DFT results

compound  symmetry  system  theory  result
Mo3B4  Immm  -  GGA-PBEsol  density of states N(E) averaged over approximately EF ± 0.4 eV 0.411 states/eV per atom
TiPdGe  P6₃mc, No. 186  (112̄0) facet, t_film = 4.2 Å  GGA-PBEsol  electron work function 4.6 eV